Computed values

Crystal  Case  Method  Computed band gap [eV]  experiment
Cu3Au-type Mn3Ge  (001) biaxial strain, ε = -1%  HSE06  0.00  unstrained Mn3Ge (phase not stated): band gap 0 eV (a metal, no gap)